Co substituting for Rh at the Σ3 (112)[1-10] symmetric tilt grain boundary in CsCl-type RhAl, one solute atom per 0.87 nm²
functional: r2SCAN meta-GGA
remark: not checked against measurements
change in Griffith work of interfacial separation per solute atom (Rice-Wang, negative if embrittling), solute kept at the site where cleavage finds it: 0.27 eV
ΔW_sep (solute at its as-cleaved surface site): 0.05 J/m^2
as-cleaved fracture-surface segregation energy relative to substitutional solute in bulk RhAl (negative = attractive): 0.10 eV

W Σ5 (001) twist GB (bcc) with Si, 1.00 nm² per solute atom
functional: r2SCAN meta-GGA
remark: only its sign was checked against measurements
Rice-Wang change in work of separation per solute atom, solute at its most stable site on either fracture surface (negative if embrittling): -1.34 eV
ΔW_sep (solute at its lowest-energy fracture-surface site): -0.21 J/m^2

Ru substituting for Al at the coincidence interface of Al-terminated θ-CuAl2(001) with Ti(0001), one solute per 1.08 nm² of interface, lattice-matched at 3:15 surface cells with a 15° twist, mismatch strain of 0.1% and -3.6% taken up by Ti
functional: RPBE
remark: the same calculation in r2SCAN missed its lab check; an idealized interface, with no sites tried inside the Ti; the partner has distorted; the interface was relaxed in a higher electronic state; the conductor would break within itself first; the fracture surfaces are metastable
ΔW_sep per solute atom (Rice-Wang), solute on the CuAl2 fracture surface, negative for embrittlement: 0.73 eV

silicon substituting for copper at the coincidence interface between Al-terminated θ-CuAl2(001) and N-terminated WC-type TaN(0001), solute coverage 1 atom per 1.08 nm², 3:15 coincidence cell, 15° rotation, TaN strained 0.1% and -3.7%
functional: r2SCAN meta-GGA
remark: this method missed its lab check; an idealized interface, with no sites tried inside the TaN; may depend strongly on the coverage; the conductor would break within itself first; the fracture surfaces are metastable
ΔW_sep per solute atom (Rice-Wang), solute on the CuAl2 fracture surface, negative for embrittlement: -0.21 eV
change in Griffith work of interfacial separation due to the solute, per unit area, solute on the CuAl2 free surface after cleavage: -0.03 J/m^2